Calculated properties

Mg7Be15In2Te24 (space group P1) (no spin) was studied in HSEsol, where its density equals 4.83 g/cm3. rhombohedral K$_{12}$Hg$_{2}$AsTe$_{5}$ (space group R-3m) was studied in r2SCAN+rVV10, where its density equals 3.16 g/cm3, its energy relative to competing phases equals 10 meV atom⁻¹ and its E$_{coh}$ equals 2.41 eV atom⁻¹. Within r²SCAN, tetragonal Zr$_{2}$O$_{3}$ (zirconium oxide) (space group P-4m2) is found to have a density of 6.79 g/cm3, an energy relative to competing phases of 24 meV atom⁻¹, an E$_{coh}$ of 7.35 eV atom⁻¹ and a total density of states (TDOS) at E$_{F}$ of 0.13 per eV per atom. Within r2SCAN+rVV10, cubic La$_{4}$InTe$_{3}$ (lanthanum indium telluride) (space group Pm-3m) is found to have a density of 6.41 g/cm3, an energy relative to competing phases of -9 meV atom⁻¹, an E$_{coh}$ of 4.94 eV atom⁻¹ and a total density of states (TDOS) at E$_{F}$ of 0.34 per eV per atom. tetragonal Ac$_{3}$Si$_{6}$N$_{11}$ (space group P4bm) was studied in r²SCAN, where its density equals 6.37 g/cm3, its energy relative to competing phases equals -7 meV atom⁻¹ and its E$_{coh}$ equals 6.05 eV atom⁻¹. Within r²SCAN, triclinic MnAl$_{30}$SiO$_{48}$ (space group P1) is found to have a density of 4.12 g/cm3, an energy relative to competing phases of 124 meV atom⁻¹ and an E$_{coh}$ of 6.29 eV atom⁻¹. Within r2SCAN+rVV10, Li7Ni8CuBi8 (space group Fm-3m) is found to have a density of 8.87 g/cm3, an energy relative to competing phases of 24 meV atom⁻¹, an E$_{coh}$ of 3.36 eV atom⁻¹ and a total density of states (TDOS) at E$_{F}$ of 0.43 per eV per atom. Within r²SCAN, Ca2Mg3AgAs4 (space group P-3m1) is found to have a density of 4.04 g/cm3, an energy relative to competing phases of 62 meV atom⁻¹, an E$_{coh}$ of 3.29 eV atom⁻¹ and a total density of states (TDOS) at E$_{F}$ of 0.36 per eV per atom. cubic LiAg$_{3}$O$_{4}$ (lithium silver oxide) (space group Pm-3n) was studied in r²SCAN, where its density equals 6.59 g/cm3, its E$_{coh}$ equals 3.19 eV atom⁻¹ and its total density of states (TDOS) at E$_{F}$ equals 0.368 per eV per atom. Within r²SCAN, orthorhombic K$_{3}$TaO$_{4}$ (potassium tantalum oxide) (space group Pmn2$_{1}$) is found to have a density of 3.48 g/cm3, an energy relative to competing phases of 23 meV atom⁻¹ and an E$_{coh}$ of 5.17 eV atom⁻¹. rhombohedral PbV$_{2}$O$_{7}$ (lead vanadium oxide) (space group R-3c) was studied in r2SCAN+U, where its density equals 3.97 g/cm3. Within r²SCAN, NaSm63 (space group Fm-3m) (no spin) is found to have a density of 7.26 g/cm3 and a total density of states (TDOS) at E$_{F}$ of 1.233 per eV per atom. Within r²SCAN, CaB$_{2}$O$_{4}$(I) is found to have a density of 2.71 g/cm3, an energy relative to competing phases of 22 meV atom⁻¹ and an E$_{coh}$ of 6.60 eV atom⁻¹. Experimentally, it has a density of 2.7 g/cm³ (orthorhombic). BeReON2H (space group R3m) was studied in r2SCAN+rVV10, where its density equals 8.25 g/cm3. Within r2SCAN+rVV10, orthorhombic OsC$_{2}$O$_{2}$I$_{2}$ (space group Pbca) is found to have a density of 4.98 g/cm3 and an E$_{coh}$ of 5.21 eV atom⁻¹. Within r2SCAN+rVV10, cubic CsBI$_{4}$ (space group F-43m) is found to have a density of 3.48 g/cm3, an energy relative to competing phases of 116 meV atom⁻¹ and an E$_{coh}$ of 2.74 eV atom⁻¹. orthorhombic ScHfCo$_{6}$B$_{4}$ (scandium hafnium cobalt boride) (space group Pmmm) was studied in r²SCAN, where its density equals 8.55 g/cm3, its energy relative to competing phases equals 34 meV atom⁻¹, its E$_{coh}$ equals 5.76 eV atom⁻¹ and its total density of states (TDOS) at E$_{F}$ equals 0.37 per eV per atom. Within BEEF-vdW, cubic Pt-Hg-Sn compound Pt$_{4}$HgSn$_{7}$ (space group P-43m) is found to have a density of 10.48 g/cm3, an energy relative to competing phases of 41 meV atom⁻¹ and a total density of states (TDOS) at E$_{F}$ of 0.38 per eV per atom. Sc5Zr2Ta3Os10 (space group C2/m) was studied in r²SCAN, where its density equals 14.42 g/cm3, its energy relative to competing phases equals -3 meV atom⁻¹, its E$_{coh}$ equals 7.43 eV atom⁻¹ and its total density of states (TDOS) at E$_{F}$ equals 0.21 per eV per atom. Within GGA-PBEsol, Sc3Zn2AlN (space group Fd-3m) is found to have a density of 4.75 g/cm3, an energy relative to competing phases of -4 meV atom⁻¹ and a total density of states (TDOS) at E$_{F}$ of 0.55 per eV per atom. Within r2SCAN+rVV10, tetragonal Li$_{2}$Tl$_{3}$AgIn$_{6}$Se$_{12}$ (space group I-4) is found to have a density of 5.83 g/cm3, an energy relative to competing phases of 95 meV atom⁻¹ and an E$_{coh}$ of 3.24 eV atom⁻¹. Within r²SCAN, SrLaScSiO6 (space group R3) is found to have a density of 5.73 g/cm3, an energy relative to competing phases of 82 meV atom⁻¹ and an E$_{coh}$ of 6.64 eV atom⁻¹. Y5Ge4 (space group Cmce) was studied in r²SCAN, where its density equals 5.57 g/cm3, its energy relative to competing phases equals 10 meV atom⁻¹, its E$_{coh}$ equals 5.01 eV atom⁻¹ and its total density of states (TDOS) at E$_{F}$ equals 0.43 per eV per atom. Nb2IrB3 (space group P-3m1) was studied in r²SCAN, where its density equals 10.36 g/cm3, its energy relative to competing phases equals 150 meV atom⁻¹, its E$_{coh}$ equals 7.03 eV atom⁻¹ and its total density of states (TDOS) at E$_{F}$ equals 0.45 per eV per atom. tetragonal YNi$_{2}$Ge$_{2}$ (yttrium nickel germanide) (space group I4/mmm) was studied in r2SCAN+U, where its density equals 7.35 g/cm3 and its total density of states (TDOS) at E$_{F}$ equals 0.53 per eV per atom. hexagonal Zr-Ta-Sn compound Zr$_{3}$Ta$_{2}$Sn$_{3}$ (space group P6$_{3}$/mcm) was studied in r²SCAN, where its density equals 9.71 g/cm3, its E$_{coh}$ equals 5.77 eV atom⁻¹ and its total density of states (TDOS) at E$_{F}$ equals 0.636 per eV per atom. triclinic CaCeY$_{7}$Mn$_{7}$O$_{24}$ (space group P1) was studied in r2SCANh, where its density equals 5.66 g/cm3 and its energy relative to competing phases equals 45 meV atom⁻¹. Within r²SCAN, orthorhombic TaIrB$_{3}$ (tantalum iridium boride) (space group Cmcm) is found to have a density of 14.13 g/cm3, an energy relative to competing phases of 91 meV atom⁻¹, an E$_{coh}$ of 7.21 eV atom⁻¹ and a total density of states (TDOS) at E$_{F}$ of 0.24 per eV per atom. Within r2SCAN+rVV10, LiZnAsS4 (space group I-4) is found to have a density of 3.00 g/cm3, an energy relative to competing phases of 51 meV atom⁻¹ and an E$_{coh}$ of 3.30 eV atom⁻¹. Within r²SCAN, orthorhombic Na$_{2}$Zn$_{2}$TeO$_{6}$ (space group C222$_{1}$) is found to have a density of 4.98 g/cm3, an energy relative to competing phases of 10 meV atom⁻¹ and an E$_{coh}$ of 3.81 eV atom⁻¹. Within r²SCAN, monoclinic Ba$_{2}$BiV$_{2}$O$_{7}$(PO$_{4}$) (space group P2$_{1}$/c) is found to have a density of 5.22 g/cm3, an energy relative to competing phases of 7 meV atom⁻¹ and an E$_{coh}$ of 5.67 eV atom⁻¹. Within r²SCAN, monoclinic Mg$_{2}$P$_{3}$Br (space group C2/c) is found to have a density of 2.69 g/cm3, an energy relative to competing phases of 76 meV atom⁻¹ and an E$_{coh}$ of 3.25 eV atom⁻¹.